At the HSE06-D3(BJ)//r2SCAN+rVV10 with a CCSD(T) cluster correction level, the etch step (*N)2(*NH)GeF + H2O(g) → (*N)2GeF(OH)···*NH2 (H2O adding across the Ge-N back bond (to *NH); Ge in place of the reacting Si atom) on β-Si$_{3}$N$_{4}$(0001) with 6.0 × 10¹⁴ NH$_{2}$/cm² and 6.0 × 10¹⁴ NH/cm² (1.50 nm² surface cell) (remark: r2SCAN+rVV10 missed its lab check on barriers) shows an activation barrier (from the adsorbed state) of 1.63 eV, a transition-state energy (relative to the separated reactants) of 1.19 eV and a reverse barrier of 0.81 eV.